Computed values

[HSE03] Mg2Cd3ZnTe6 (space group P2), Bi incorporated on the Cd sublattice (site 1 of 2), sublattice concentration 1/6 (remark: doubtful): net spin moment of the cell = 1 μB
[rVV10] PbSn2SSe2 (space group P3m1), Bi substituting for Sn (next to 3 S and 3 Se), 25% Bi (remark: doubtful): net spin moment of the cell = 0.000 μB, largest spin moment on one atom = 0.000 μB
[PW91] Na3Cl2I (space group P-3m1), S incorporated on the I sublattice, (0001) biaxial strain ε_∥ = +2.4% (ordered-cell indexing), 1 of 4 sublattice sites (remark: doubtful): net spin moment of the cell = 1 μB
[WC] Al5P3Sb2 (space group R3m), neutral Sb vacancy (site 1 of 2), 40-atom cell (remark: doubtful: the moment doesn't fit the electron count, so bands are partly filled on this k-mesh): net spin moment of the cell = 0.777 μB, largest spin moment on one atom = 0.161 μB
[AM05] Li2PNO2 (space group Cmc2_1), C incorporated on the N sublattice, 12.5% C-doped: net spin moment of the cell = 1 μB, largest spin moment on one atom = 0.653 μB
[GGA-PBE] GaAl3O6 (space group R3), Ge substituting for Ga, 1 in 4: net spin moment of the cell = 0.999 μB, largest spin moment on one atom = 0.331 μB
[LDA] In2AlAs2Sb (space group P3m1), Sn incorporated on the Sb sublattice, (0001) biaxial strain ε_∥ = -1.6% (ordered-cell indexing), 1 of 4 sublattice sites (remark: doubtful): net spin moment of the cell = 0.002 μB, largest spin moment on one atom = 0.001 μB
[PBE+D3] Mg2CdZn3S6 (space group P3m1), Bi incorporated on the Mg sublattice (site 2 of 2), sublattice concentration 1/6 (remark: doubtful): net spin moment of the cell = 0.333 μB, largest spin moment on one atom = 0.172 μB
[GGA-PBEsol] CoFe (space group P-3m1), Ni substituting for Co, under +1.5% of biaxial strain in the (0001) plane, 25% Ni (remark: not the ground state; doubtful: the cell may not be fully relaxed): net spin moment of the cell = 4.662 μB, largest spin moment on one atom = 1.371 μB
[r2SCAN+D4] Mg3SSe2 (space group P-3m1), Al incorporated on the Mg sublattice (next to 6 Se), 16.7% Al-doped (remark: doubtful): net spin moment of the cell = 0.344 μB, largest spin moment on one atom = 0.088 μB
[LDA] AlPb2TaO6 (space group Pmm2), neutral O vacancy (site 2 of 5), 40-atom cell: net spin moment of the cell = 0.000 μB, largest spin moment on one atom = 0.000 μB
[GGA-PBE] m-zirconium oxide, H incorporated on the O sublattice (3-fold site), sublattice concentration 1/16 (remark: doubtful): net spin moment of the cell = 0.001 μB, largest spin moment on one atom = 0.000 μB